| Crystal | System | Theory | Remark | Result |
|---|---|---|---|---|
| an O vacancy with added N near the interface of amorphous HfO2 on amorphous In3GaZn2O8 | 0.5 Å into the amorphous In3GaZn2O8 from interface 1 | HSE | one site in one model; includes a wider rearrangement of the stack; this method missed its lab check | (+4/+3) charge transition level above the a-In3GaZn2O8 VBM 1.25 eV |
| near-interface oxygen vacancy in a-Al2O3/a-In3GaZn2O8 | interface 2, depth 4.2 Å into a-In3GaZn2O8, 3 indium neighbors | TASK | one site in one model; a metastable level in HSE06; the glass itself may hold the carrier; the same calculation in HSE06 missed its lab check | (+1/0) charge transition level above the a-In3GaZn2O8 VBM 1.26 eV |